Computed values

NiAs-type magnesium sulfide
functional: HSE06
enthalpy of formation: -1.54 eV atom⁻¹
lab value: MgS (Fm-3m): formation enthalpy = -84.39 kcal/mol (298 K)

Lu₃NiGa₂In₃ (space group P6̄2m, No. 189)
functional: OFR2
remark: doubtful: it includes the strain energy of another functional's geometry
enthalpy of formation: -0.59 eV atom⁻¹

WCoGe (space group Pnma, No. 62)
functional: OFR2
remark: doubtful: it includes the strain energy of another functional's geometry
enthalpy of formation: 0.01 eV atom⁻¹

WMo2Si2C5 (space group R3m)
functional: r2SCAN
enthalpy of formation: 0.25 eV atom⁻¹

LaPd (space group P6₃/mmc, No. 194)
functional: PBEsol
enthalpy of formation: -0.69 eV atom⁻¹
lab value: LaPd (Cmcm): formation enthalpy = -150 kJ/mol (298 K, high temperature calorimetry)

ScPdGa (space group P6̄m2, No. 187)
functional: r2SCAN
enthalpy of formation: -0.87 eV atom⁻¹

V₃GeC (space group Cmcm, No. 63)
functional: PBEsol
enthalpy of formation: -0.56 eV atom⁻¹

CoPtAs (space group P4/nmm, No. 129)
functional: PBEsol
enthalpy of formation: -0.22 eV atom⁻¹